Simulation summary

r2SCAN meta-GGA run on orthorhombic Zr3TaN2 (space group Cmcm, No. 63), (110)-oriented surface finished: work function φ = 4.01 eV
r2SCAN meta-GGA run on TaCo2Ir (space group I4/mmm) finished: shear elastic modulus = 125 GPa, modulus of elasticity = 319 GPa
r2SCAN+U run on triclinic Ni7Sc2O10 (space group P-1, No. 2) finished: formation energy from the elements = -1.89 eV per atom
r2SCAN+rVV10 run on rhombohedral Ni5CuZnGa2As (space group R3m, No. 160) finished: D_calc = 9.13 g/cm³, energy above the convex hull of competing phases = 70 meV per atom, E_coh per atom = 4.18 eV per atom, D(E_F) = 0.52 per eV per atom
r2SCAN meta-GGA run on tetragonal BaUSiO6 (space group P42/m, No. 84) finished: shear elastic modulus = 24 GPa, modulus of elasticity = 65 GPa
r2SCAN+rVV10 run on hexagonal La3WO6Cl3 (space group P63/m, No. 176), (21-30)-oriented surface finished: surface formation energy = 0.79 J/m²
r2SCAN meta-GGA run on hexagonal TaWC2 (space group P63/mmc, No. 194) finished: D_calc = 15.11 g/cm³, E_coh per atom = 8.03 eV per atom, D(E_F) = 0.445 per eV per atom
r2SCAN meta-GGA run on orthorhombic AlP (space group Pbam, No. 55) finished: formation energy from the elements = -0.55 eV per atom; vs lab value: AlP (F-43m): formation enthalpy -166.5 kJ/mol (single crystal, 298 K)